Simulation summary

Compound  Symmetry  Functional  Result
AlTa₂HfC₂  P6₃/mmc  r2SCAN meta-GGA  real part of the dielectric function at 633 nm 3.3; ε_2 at 633 nm 23
C8H7F3O  P212121  r2SCAN+rVV10  energy spacing of the two uppermost valence bands 0.00 eV